Calculated properties

Q: What does r2SCAN meta-GGA give for cubic KAlO2?
A: The bulk modulus divided by modulus of rigidity is 2.43, the speed of sound (longitudinal) is 7.76 km/s, the transverse acoustic velocity is 4.00 km/s, the mean sound velocity vm is 4.48 km/s, the Debye temperature is 531 K and the theoretical minimum κL is 1.4 W/m-K.

Q: What does r2SCAN meta-GGA give for hexagonal Y3IrIn3Ge2 [P-62m, No. 189] (remark: metallic, and in good metals electrons carry most of the heat)?
A: The bulk modulus divided by modulus of rigidity is 1.54, the speed of sound (longitudinal) is 4.65 km/s, the transverse acoustic velocity is 2.74 km/s, the mean sound velocity vm is 3.04 km/s, the Debye temperature is 323 K and the theoretical minimum κL is 0.72 W/m-K.

Q: What does r2SCAN meta-GGA give for monoclinic NiZr2S4 [Cm, No. 8]?
A: The bulk modulus divided by modulus of rigidity is 1.74, the speed of sound (longitudinal) is 5.50 km/s, the transverse acoustic velocity is 3.14 km/s, the mean sound velocity vm is 3.49 km/s, the Debye temperature is 387 K and the theoretical minimum κL is 0.91 W/m-K.

Task: estimate the r2SCAN+rVV10 result for tetragonal SrLa4Te5 [I4/mmm, No. 139] (remark: metallic, and in good metals electrons carry most of the heat).
Answer: bulk modulus divided by modulus of rigidity 2.22, speed of sound (longitudinal) 3.77 km/s, transverse acoustic velocity 2.00 km/s, mean sound velocity vm 2.23 km/s, Debye temperature 205 K and theoretical minimum κL 0.41 W/m-K

Q: What does r2SCAN meta-GGA give for hexagonal YAg2Al3 [P6/mmm, No. 191] (remark: metallic, and in good metals electrons carry most of the heat)?
A: The bulk modulus divided by modulus of rigidity is 1.59, the speed of sound (longitudinal) is 5.63 km/s, the transverse acoustic velocity is 3.29 km/s, the mean sound velocity vm is 3.65 km/s, the Debye temperature is 410 K and the theoretical minimum κL is 0.97 W/m-K.

Task: estimate the r2SCAN meta-GGA result for tetragonal SrLaPd4Ge4 [P4/mmm, No. 123] (remark: metallic, and in good metals electrons carry most of the heat).
Answer: bulk modulus divided by modulus of rigidity 2.51, speed of sound (longitudinal) 4.35 km/s, transverse acoustic velocity 2.22 km/s, mean sound velocity vm 2.49 km/s, Debye temperature 274 K and theoretical minimum κL 0.67 W/m-K

Task: estimate the r2SCAN+rVV10 result for C7H14NNaO9P2 [P-1].
Answer: bulk modulus divided by modulus of rigidity 2.23, speed of sound (longitudinal) 4.86 km/s, transverse acoustic velocity 2.57 km/s, mean sound velocity vm 2.88 km/s, Debye temperature 411 K and theoretical minimum κL 1.3 W/m-K

Q: What does r2SCAN meta-GGA give for hexagonal Sc3IrPd2Sn3 [P-62m, No. 189] (remark: metallic, and in good metals electrons carry most of the heat)?
A: The bulk modulus divided by modulus of rigidity is 2.37, the speed of sound (longitudinal) is 4.70 km/s, the transverse acoustic velocity is 2.44 km/s, the mean sound velocity vm is 2.73 km/s, the Debye temperature is 303 K and the theoretical minimum κL is 0.74 W/m-K.

Task: estimate the r2SCAN meta-GGA result for Sr2MgIn8 [P4/mmm] (remark: metallic, and in good metals electrons carry most of the heat).
Answer: bulk modulus divided by modulus of rigidity 1.92, speed of sound (longitudinal) 3.22 km/s, transverse acoustic velocity 1.79 km/s, mean sound velocity vm 1.99 km/s, Debye temperature 196 K and theoretical minimum κL 0.41 W/m-K

Q: What does r2SCAN meta-GGA give for cubic NbFe4In [F-43m, No. 216] (remark: metallic, and in good metals electrons carry most of the heat)?
A: The bulk modulus divided by modulus of rigidity is 1.78, the speed of sound (longitudinal) is 5.62 km/s, the transverse acoustic velocity is 3.18 km/s, the mean sound velocity vm is 3.54 km/s, the Debye temperature is 438 K and the theoretical minimum κL is 1.2 W/m-K.

Q: What does r2SCAN+rVV10 give for monoclinic SrAs3 [C2/m, No. 12]?
A: The bulk modulus divided by modulus of rigidity is 1.69, the speed of sound (longitudinal) is 3.97 km/s, the transverse acoustic velocity is 2.28 km/s, the mean sound velocity vm is 2.53 km/s, the Debye temperature is 258 K and the theoretical minimum κL is 0.56 W/m-K.

Task: estimate the r2SCAN meta-GGA result for La8Ge5Se [I-4] (remark: metallic, and in good metals electrons carry most of the heat).
Answer: bulk modulus divided by modulus of rigidity 2.00, speed of sound (longitudinal) 3.78 km/s, transverse acoustic velocity 2.07 km/s, mean sound velocity vm 2.31 km/s, Debye temperature 223 K and theoretical minimum κL 0.46 W/m-K

Task: estimate the r2SCAN meta-GGA result for trigonal LiZrSe2 [P-3m1, No. 164] (remark: metallic, and in good metals electrons carry most of the heat).
Answer: bulk modulus divided by modulus of rigidity 1.47, speed of sound (longitudinal) 4.51 km/s, transverse acoustic velocity 2.70 km/s, mean sound velocity vm 2.99 km/s, Debye temperature 326 K and theoretical minimum κL 0.74 W/m-K

Q: What does r2SCAN meta-GGA give for monoclinic CrNb2Se4 [C2/m, No. 12] (remark: metallic, and in good metals electrons carry most of the heat)?
A: The bulk modulus divided by modulus of rigidity is 1.65, the speed of sound (longitudinal) is 4.69 km/s, the transverse acoustic velocity is 2.71 km/s, the mean sound velocity vm is 3.01 km/s, the Debye temperature is 331 K and the theoretical minimum κL is 0.77 W/m-K.

Task: estimate the r2SCAN meta-GGA result for tetragonal La4PtAg3 [P4/mmm, No. 123] (remark: metallic, and in good metals electrons carry most of the heat).
Answer: bulk modulus divided by modulus of rigidity 3.84, speed of sound (longitudinal) 3.16 km/s, transverse acoustic velocity 1.39 km/s, mean sound velocity vm 1.57 km/s, Debye temperature 156 K and theoretical minimum κL 0.37 W/m-K

Task: estimate the r2SCAN meta-GGA result for SrCu2S2 [Pnma].
Answer: bulk modulus divided by modulus of rigidity 2.17, speed of sound (longitudinal) 4.99 km/s, transverse acoustic velocity 2.67 km/s, mean sound velocity vm 2.98 km/s, Debye temperature 338 K and theoretical minimum κL 0.84 W/m-K